diamond-cubic Ge (No. 227), pair made of a F interstitial and B at a substitutional site, in its lowest form at each charge / HSE06 hybrid DFT (remark: the pair may not be bound; a charge isn't stable at this strain) / (0/-2) charge transition level above the VBM at +1.5% hydrostatic volume change: 0.717 eV / E$_v$-referenced 0/-2 charge-state transition energy at +2% biaxial strain in the (001) plane, most favourable orientation: 0.563 eV / (0/-2) charge transition level above the VBM at +1% strain under uniaxial stress along [110], most favorable defect orientation: 0.671 eV
InGaZnO$_4$ in a low-density amorphous state at 4.75 g/cm³, In atom (bonded to 5 O; 3.79 Å from the defect) at an O vacancy holding one H (charge -1; as H on metal; the missing O was bonded to 1 In, 2 Ga and 1 Zn; nearest metals Ga at 1.9 Å, Ga at 2.2 Å, In at 2.3 Å, Ga at 2.9 Å and Zn at 3.0 Å) / r2SCAN meta-GGA (remark: such values missed their lab check, which had only other elements; a learned potential made the glass; metals trap two of the electrons, and in HSE06 such forms are almost never as stable as charge +1) / quadrupole coupling constant C_Q of ¹¹⁵In: 200 MHz / electric-field-gradient (EFG) asymmetry η: 0.41
CoSi (No. 198), off-center O on Si's site / PBEsol + defect scattering theory (remark: not checked against measurements; only the initial slope, as a whole at.% may add far less; it's magnetic in only some functionals) / dρ_0/dc (c → 0): 956 μΩ cm per at.%
Cu (Fm-3m), Zr-O pair (Zr on Cu's site and interstitial O), 108-site supercell / PBEsol on rescaled r2SCAN geometries (remark: not checked against measurements) / binding energy of the lowest-energy configuration found (positive = attractive): 1.131 eV
amorphous Ga-Zn-O with Ga:Zn = 5:1, O atom (neighbours Ga at 1.84 Å (which has 4 O), Ga at 1.85 Å (4 O), Ga at 1.93 Å (3 O); 3.67 Å from the defect) at an O vacancy (charge +1; the missing O was bonded to 3 Ga; nearest metals Ga at 1.8 Å, Ga at 2.1 Å, Ga at 2.6 Å, Ga at 3.1 Å and Ga at 3.1 Å) / LAK on r2SCAN geometries (remark: not checked against measurements; a learned potential made the glass; this form is never the stable one in HSE06) / Fermi contact coupling A$_{iso}$ of ¹⁷O: -58.3 MHz / ¹⁷O hyperfine tensor eigenvalue closest to zero: -50.2 MHz / principal ¹⁷O hyperfine coupling constant of intermediate magnitude: -50.5 MHz / principal ¹⁷O hyperfine coupling constant of largest magnitude: -74.1 MHz
subsurface interstitial O under the Al/Sc-terminated Al3Sc(111) surface, the most weakly bound atom of an adsorbed layer of 4.6 O atoms/nm² (4 per cell), with the others left on the surface, most stable site 2.15 to 4.3 Å deep / r2SCAN+rVV10 on rescaled rev-vdW-DF2 geometries (remark: the same calculation in rev-vdW-DF2 missed its lab check on pure metals) / energy referenced to oxygen adsorbed on the surface: 1.61 eV
IrSi (No. 62), 0.2 at.% excess Ir / r2SCAN + transition-state theory with r2SCAN vibrations (remark: this method missed its lab check on diffusion in compounds; the perfect crystal would probably distort at 0 K; a lower path may exist; the crystal distorts easily, so it may depend on the cell; may not be converged with the cell's size) / Arrhenius activation energy of the c-axis mass-transport diffusion coefficient of Si (not the tracer coefficient) at 300 °C: 2.08 eV / base-10 logarithm of the net-transport diffusion coefficient of silicon along [001], as distinct from its tracer value, in cm²/s at 100 °C: -33.3 / base-10 logarithm of the net-transport diffusion coefficient of silicon along [001], as distinct from its tracer value, in cm²/s at 300 °C: -23.5 / base-10 logarithm of the net-transport diffusion coefficient of silicon along [001], as distinct from its tracer value, in cm²/s at 400 °C: -20.8 / Arrhenius pre-exponential term for net Si transport diffusivity along [001], not tracer diffusivity: 6e-06 cm²/s / ΔV* for Si diffusion ∥ c (net transport, not tracer): 0.75 atomic volumes
In-Ga-Zn oxide (amorphous, 3:1:2 metal atomic ratio), Zn atom (bonded to 3 O; 3.22 Å from the defect) at interstitial H (charge -1; as H on metal; nearest metals Zn at 1.7 Å, Ga at 1.8 Å, In at 2.6 Å, Ga at 3.2 Å and Zn at 3.2 Å) / LAK on r2SCAN geometries (remark: such values missed their lab check; a learned potential made the glass; usually not the lowest form at this charge) / ⁶⁷Zn quadrupole coupling C_Q (eQV_zz/h): -50.3 MHz